Calculated properties

At the r²SCAN+U level, La4FeAl3O12 in R-3c shows a bulk modulus of 196 GPa.